Formula; Case; Method; Remark; log10 γ (reaction probability per gas-phase collision with the surface, no blocking by the layer, 300 °C)
chd* → cyclo[CH2CHCHCHCHCH]* + H* over molybdenum (110) precovered with 5.3 bromine atoms per nm²; 1.12 nm² cell, chd: 1,3-cyclohexadiene; harmonic transition-state theory on r2SCAN+rVV10//rev-vdW-DF2; "the same calculation in rev-vdW-DF2 missed its lab check on clean surfaces' barriers; the layer rearranges into a higher form than its reference, and a lower one may exist; any barrier to entering the layer is left out; may be too fast, as any rise to the separated fragments isn't counted"; 0.0